Calculated properties

formula & system & functional & remark & result \\
\hline
clean (100) surface of TiN & surface Ti atom (bonded to 5 N, and to S of the adsorbate; 0.1 Å below the adsorbate-free surface's top heavy atom) beside intact adsorbed MeSH, coverage 0.86 per nm² & r2SCAN on r2SCAN+rVV10 geometries & - & ground-state Bader charge of Ti 1.82 e; atoms-in-molecules (AIM) charge on Ti with the core vacancy present and its charge counted 1.44 e \\
bare anatase-phase TiO$_{2}$ (101) substrate & surface Ti atom (bonded to 5 O, and to Cl of the adsorbate; 0.7 Å below the adsorbate-free surface's top heavy atom; one of 3 alike) beside the adsorbed product of the step HfCl4 → HfCl3* + Cl*, coverage 0.86 per nm² & r2SCAN on r2SCAN+rVV10 geometries & the product may have lower forms; less sure, as electrons probably drifted into a level that the hole pulls down & atoms-in-molecules (AIM) charge on Ti with the core vacancy present and its charge counted 2.07 e \\
bare C54-TiSi2(001) & surface Ti atom (bonded to 7 Si, and to C of the adsorbate; 0.1 Å above the adsorbate-free surface's top heavy atom) beside intact adsorbed AlMe3, coverage 0.64 per nm² & r2SCAN on r2SCAN+rVV10 geometries & the thin slab distorts; the surface is metastable, as it has a lower form; a bond of the surface opens & ground-state Bader charge of Ti 1.29 e; atoms-in-molecules (AIM) charge on Ti with the core vacancy present and its charge counted 0.90 e \\